Computed values

Q: What does DFT-HSE06 give for the vacancy–zirconium complex (V_O–Zr_Si) in α-quartz SiO₂ (charge -1, spin 1/2, about C1 symmetry, nucleus: O with 1 Si at 1.58 Å and 1 Zr at 2.01 Å, 2.01 Å from the atom with the most spin)?
A: The ¹⁷O principal hyperfine coupling constant (smallest in magnitude) is 1.03 MHz, the ¹⁷O A-tensor eigenvalue of intermediate magnitude is 1.82 MHz, the principal component of A(¹⁷O) with the largest absolute value is -12.5 MHz and the A_iso^core(¹⁷O) is 2.07 MHz.

Q: What does DFT-HSE06 give for Y on Al's site in α-Al2O3 (space group R-3c) (charge +1, spin 1/2, about C1 symmetry, nucleus: O with 3 Al at 1.86 to 1.95 Å and 1 Y at 2.14 Å, 2.25 Å from the atom with the most spin)?
A: The ¹⁷O principal hyperfine coupling constant (smallest in magnitude) is -8.94 MHz, the ¹⁷O A-tensor eigenvalue of intermediate magnitude is -9.22 MHz, the principal component of A(¹⁷O) with the largest absolute value is -110 MHz and the A_iso^core(¹⁷O) is 27.9 MHz.

Q: What does DFT-HSE06 give for Cr on Hf's site in monoclinic HfO2 (space group P21/c) (charge 0, spin 1, about C1 symmetry, nucleus: O with 1 Cr at 1.80 Å and 2 Hf at 2.14 to 2.18 Å, 1.8 Å from the atom with the most spin)?
A: The ¹⁷O principal hyperfine coupling constant (smallest in magnitude) is -6.56 MHz, the ¹⁷O A-tensor eigenvalue of intermediate magnitude is 8.27 MHz, the principal component of A(¹⁷O) with the largest absolute value is 16.3 MHz and the A_iso^core(¹⁷O) is -3.28 MHz.

Q: What does DFT-HSE06 give for the zinc–aluminum complex (Zn_Ga–Al_Ga) in InGaZnO₄ (space group P2/m, no. 10) (Ga and Zn ordered in rows, charge 0, spin 1/2, about Cs symmetry, nucleus: O with 1 Al at 1.84 Å and 2 Zn at 2.09 to 2.10 Å, with the most spin)?
A: The ¹⁷O principal hyperfine coupling constant (smallest in magnitude) is 64.4 MHz, the ¹⁷O A-tensor eigenvalue of intermediate magnitude is 65.8 MHz, the principal component of A(¹⁷O) with the largest absolute value is -288 MHz and the A_iso^core(¹⁷O) is 101 MHz.